Simulation summary

hybrid DFT (HSE06) gives the (110) face of Al₂FeMn [Fm-3m, No. 225] (8.2 Å film) a density of states within about 0.2 eV of the Fermi energy of 0.280 states/eV per atom, a spin polarisation in the vicinity of the Fermi level of -12.90 % and a largest local magnetic moment (spin contribution) of 3.754 Bohr magnetons.
DFT (PBEsol) predicts that neutral antisite yttrium on the cobalt sublattice in NiCo₆Fe₂Y₃ [C2/m, No. 12] (36-atom cell, from the pure elements) (remark: doubtful: it relaxed to a cell whose proportions differ from the given one's by over 8%) has a formation energy E_f of 1.97 eV.
DFT (r2SCAN) predicts that La₁₀N₂O₄Se₇S [Cm, No. 8] has a direction-averaged hole mass mh (harmonic mean) of 2.137 mₑ and an alloy formation enthalpy from the C2/m parent compounds La₅NO₂S₄ and La₅NO₂Se₄ of -5.301 meV atom⁻¹.
DFT (r2SCAN) gives substitutional titanium on the niobium site in SnFeNb₆ [Pm-3, No. 200] (1 in 24) a density of states within about 0.4 eV of the Fermi energy of 0.924 states/eV per atom, a spin polarisation in the vicinity of the Fermi level of 17.39 %, a M_tot per cell of 4.716 Bohr magnetons and a largest local magnetic moment (spin contribution) of 2.666 Bohr magnetons.
vdW-DF-C09 gives the (100) surface of TiV3 [P4/nmm] (8.9 Å film) (remark: doubtful: it includes the strain energy of another functional's geometry) a surface energy σ of 2.75 J/m2.
HISS predicts that the (11-20) face of dicalcium nitride hydride [R-3m, No. 166] (3.5 Å film) (remark: doubtful: it includes the strain energy of another functional's geometry) has a surface energy σ of 1.03 J/m2.
DFT (PBEsol) predicts that substitutional tin on the indium site in In₂AgNaTe₄ [I-42m, No. 121] (1 in 10) has a calculated HOMO-LUMO energy gap ΔEHL of 0.000 eV.
AM05 gives the (001) face of Zn₃Ni₄Mn₂ [C2/m, No. 12] (22.1 Å film) a density of states within about 0.2 eV of the Fermi energy of 0.583 states/eV per atom, a spin polarisation in the vicinity of the Fermi level of -4.22 % and a largest local magnetic moment (spin contribution) of 3.031 Bohr magnetons.